Computed values

HSE06 on r2SCAN geometries run on amorphous In-Zn-O with In:Zn = 1:1, O atom (bonded to 1 In and 3 Zn; 3.23 Å from the defect) at an O vacancy holding one H (charge -1; as H on metal; the missing O was bonded to 3 In and 1 Zn; nearest metals In at 1.7 Å, In at 2.3 Å, In at 2.5 Å, In at 2.5 Å and Zn at 3.5 Å) (remark: such values missed their lab check; a learned potential made the glass; it may ionize in a larger cell; metals trap two of the electrons, and in HSE06 such forms are almost never as stable as charge +1) finished: C_Q(¹⁷O) = 3.30 MHz
DFT (PBEsol) run on Dy-doped layered hexagonal AlN (4.17% of cation sites, layers held flat), stress-free, one quasi-random Al46Dy2N48 cell (remark: not checked against measurements) finished: a = 3.331 angstrom, c-axis lattice parameter = 4.196 angstrom
HSE06 on r2SCAN geometries run on intrinsic stacking fault (ISF) on the (111) plane of random zincblende GaAs₀.₅P₀.₅, without segregation (remark: the same calculation in r2SCAN missed its lab check) finished: fault energy = 39.9 mJ/m²
HSE06 on r2SCAN+rVV10 geometries run on slab model of the tetragonal HfO₂ (001) surface (P42/nmc, free-standing, 7 cation layers), indexed on a 3.6 × 3.6 × 5.2 Å cell, bare (remark: this method missed its lab check; the k-mesh can miss a band edge) finished: ionisation energy from the bulk band edge (mean of both faces) = 9.07 eV
RPBE ΔSCF on r2SCAN+rVV10 geometries run on bare Mo(110), N atom (in C6H18HfN3; bonded to 2 C and Hf, and to Mo of the surface; one of 2 alike) of the adsorbed product of the step Hf(NMe2)4 → Hf(NMe2)3* + NMe2*, coverage 0.89 per nm² (remark: its lab check passed, but had no case like this; the product may have lower forms) finished: N 1s binding energy (referenced to the Fermi level, calibrated to one measured line) = 398.70 eV
DFT (r2SCAN) run on wurtzite AlN co-doped with Be (4.17% of cation sites) and Zr (4.17% of cation sites), stress-free, one quasi-random Al44Be2Zr2N48 cell, single domain (remark: not checked against measurements) finished: piezoelectric stress constant e33 = 1.61 C/m², piezoelectric stress constant e31 = -0.57 C/m², piezoelectric stress constant e15 = -0.28 C/m², effective piezoelectric stress coefficient e31,f of a clamped film = -1.08 C/m²
DFT (r2SCAN) run on t-ZrO₂, point defect Kᵢ finished: nearest-neighbour K–O distance, charge state 0 = 2.33 angstrom
LAK on r2SCAN geometries run on amorphous phase of InGaZnO₄ (270 K/ps quench), O atom (bonded to 1 In and 2 Zn; to 1 In, 1 Ga and 2 Zn without the defect; 2.59 Å from the defect) at an O vacancy holding one H (charge +1; as H on metal; the missing O was bonded to 2 In, 1 Ga and 1 Zn; nearest metals Ga at 1.8 Å, Zn at 2.2 Å, In at 2.6 Å, In at 2.8 Å and Ga at 3.3 Å) (remark: such values missed their lab check; a learned potential made the glass) finished: C_Q(¹⁷O) = 4.03 MHz
r2SCAN ΔSCF on r2SCAN+rVV10 geometries run on α-cristobalite SiO2(101) with 4.9 single silanols per nm², O atom (in a molecule with no bond to the surface; bonded to H and C; donating an H bond to O) of intact adsorbed CF3COOH, coverage 0.61 per nm² (remark: its lab check passed, but had no case like this) finished: E_B(O 1s) (adsorbate-free surface E_vac = 0, calibrated to one experimental line) = 540.15 eV, ΔE_B(O 1s) relative to the substrate line = 2.18 eV, initial-state contribution to the substrate-referenced oxygen 1s binding-energy shift = 1.80 eV, final-state component of the O 1s CLS (referenced to the substrate line) = 0.38 eV
HSE06-D3(BJ)//r2SCAN+rVV10 run on amorphous Si3N4 with 4.3 NH2 and 4.3 NH per nm², reaction N-H* + SiMe2(C2H4CF3)(NMe2) → N-SiMe2(C2H4CF3)* + HNMe2 (SiMe2(C2H4CF3)(NMe2) = (dimethylamino)dimethyl(3,3,3-trifluoropropyl)silane), 1.16 nm² cell (remark: not checked against measurements; its edge-sharing tetrahedra may be unusually reactive; one patch of a glass that a learned potential made; the slab has a lower form) finished: E(adsorbed products) − E(separated reactants) = -1.16 eV, ΔE, separated reactants → separated products = -0.67 eV, desorption energy of the gaseous by-product = 0.49 eV
BEEF-vdW on rev-vdW-DF2 geometries run on (2×1)-reconstructed Si(100) surface with each dimer atom capped by a single H, ordered monolayer of the alkene C14H28 (Si-H* + R-CH=CH2 → Si-CH2CH2R*, R = dodecyl), 3.38 molecules per nm², 2 per cell (remark: this kind of calculation missed its lab check; such changes were mostly too negative) finished: work function change upon coating (vacuum level shift, no band bending) = -0.72 eV
harmonic transition-state theory on rev-vdW-DF2 run on dissociation of adsorbed CH₃Cl into adsorbed CH₃ and an adsorbed Cl atom on Si-terminated IrSi(011) (axes b < a < c) (remark: this method missed its lab check on barriers) finished: base-10 logarithm of the forward reaction rate constant in s⁻¹ at 200 °C = 5.5, base-10 logarithm of the forward reaction rate constant in s⁻¹ at 300 °C = 6.7, base-10 logarithm of the forward reaction rate constant in s⁻¹ at 400 °C = 7.6, log10 of the reverse rate coefficient in s⁻¹ per surface site at 300 °C, for unit coverages of the reacting species = -10.2, base-10 logarithm of the reactive sticking coefficient at 300 °C = -4.3
PBE0-D3(BJ)/SMD//B3LYP-D4 run on hydrolytic cleavage of the boron–oxygen bond of the B₂O₃ model compound B(OH)₂-OB(OH)₂ by H₃O⁺ in aqueous acid, 3 further explicit waters, etchant at 1 mol/L, associative path (remark: this method missed its lab check; probably too high, as the hydronium must stay beside the bond) finished: Gibbs free energy of the reactant complex relative to the separated reactants at 25 °C = 24.9 kJ mol⁻¹, first transition-state free energy referenced to the reactants at infinite separation (boron–oxygen bond formation, 25 °C) = 63.0 kJ mol⁻¹, free energy of intermediate 1 (adduct) at 25 °C with respect to the separated reactants = 52.9 kJ mol⁻¹, ΔG of TS2 vs. separated reactants (H transfer, 25 °C) = 56.5 kJ mol⁻¹, ΔG(separated reactants → adduct Int2) at 25 °C = 58.2 kJ mol⁻¹, G_rel of the 3rd TS (B–O bond scission with H transfer, T = 25 °C, zero at isolated reactants) = 63.1 kJ mol⁻¹
optB88-vdW//r2SCAN+rVV10 run on non-crystalline Ta₂O₅ with 4.7 surface OH groups per square nanometer, inhibitor layer of (dimethylamino)trimethylsilane (bound by SiMe3(NMe2) + H* → SiC3H9* + C2H7N), 1.27 nm² cell (remark: r2SCAN+rVV10 missed its lab check on layers' densities and losses; one patch of a glass that a learned potential made; the slab has a lower form) finished: reaction energy per molecule for raising the grafting density from 0 to 0.8 nm⁻² = -1.23 eV, reaction energy per molecule for raising the grafting density from 0.8 to 1.6 nm⁻² = -1.23 eV, reaction energy per molecule for raising the grafting density from 1.6 to 2.4 nm⁻² = -1.23 eV, reaction energy per molecule for raising the grafting density from 2.4 to 3.1 nm⁻² = -1.22 eV, reaction energy per molecule for raising the grafting density from 3.1 to 3.9 nm⁻² = -0.63 eV, reaction energy per molecule for raising the grafting density from 3.9 to 4.7 nm⁻² = 1.71 eV
harmonic transition-state theory on r2SCAN+rVV10//rev-vdW-DF2 run on Al(C₂H₅)F₂* → AlF₂* + C₂H₅* on Al/Rh-terminated RhAl(110) (remark: the same calculation in rev-vdW-DF2 missed its lab check on barriers) finished: base-10 logarithm of the forward reaction rate constant in s⁻¹ at 200 °C = 6.3, base-10 logarithm of the forward reaction rate constant in s⁻¹ at 300 °C = 7.3, base-10 logarithm of the forward reaction rate constant in s⁻¹ at 400 °C = 8.0, log10 of the reverse rate coefficient in s⁻¹ per surface site at 300 °C, for unit coverages of the reacting species = 7.7, base-10 logarithm of the reactive sticking coefficient at 300 °C = 0.0
HSE06 on r2SCAN geometries run on amorphous 5:1:3 indium-gallium-zinc oxide, Ga atom (bonded to 4 O; 2.92 Å from the defect) at an O vacancy holding two H (charge +2; as one H on metal and a hydroxyl; the missing O was bonded to 3 In and 1 Ga; nearest metals Ga at 1.8 Å, In at 2.3 Å, In at 2.3 Å, In at 2.3 Å and In at 3.5 Å) (remark: such values missed their lab check; a learned potential made the glass) finished: NQCC C_Q for Ga-71 = 8.1 MHz